Calculated properties

crystal	symmetry	case	theory	remark	result
Pd3TeSe3	Cm	-	DFT (PBEsol)	-	V/N 19.9 Å³ per atom
Co2Pt2NiAl	P4mm	(110) surface, 5.7 Å film	r2SCAN meta-GGA	doubtful	DOS near E_F (about ±0.2 eV) 0.746 states/eV per atom; spin polarization near E_F -40.75 %